DFT results

r²SCAN predicts that orthorhombic Rb2GeBr4 [Pnma] has a stabilisation energy of the self-trapped hole relative to the delocalised hole of 1.00 eV and a STH level depth of 2.36 eV. r²SCAN predicts that monoclinic K5Pt2H2S4O12Cl4F [Cm] has a volume per atom of 18 Å³/atom. r²SCAN gives tetragonal yttrium hafnium copper telluride Y2Hf2CuTe2 [I4/mmm] a volume per atom of 24 Å³/atom. r²SCAN predicts that tetragonal cesium lead hafnium oxide Cs2PbHf2O6 [I4/mmm] has a magnetic moment per atom of 0.0 μB per atom.